Crystal; Case; Theory; Zn-Ge internuclear distance across the new bond in the optimized product structure [angstrom]
Ge(100)-2×1 with both atoms of every dimer capped by a single H; reaction Ge-H* + ZnEt2 → Ge-ZnEt* + C2H6 (ligand exchange on a hydrogen-ended surface), 1.28 nm² slab cell; r2SCAN+rVV10; 2.36